Calculated properties

C on N's site next to Mg on Al's site in wurtzite AlN (P63mc) (charge -1, spin 1/2, about C3v symmetry, nucleus: Al with 4 N at 1.86 to 1.91 Å, 4.92 Å from the atom with the most spin, mean of 3 alike) was studied in PBEsol on HSE06 geometries (remark: the isotropic part lacks core polarization), where its isotropic ²⁷Al HFCC equals 2.11 MHz and its axial part b of the aluminum-27 hyperfine interaction (A∥ = A_iso + 2b) equals 0.59 MHz.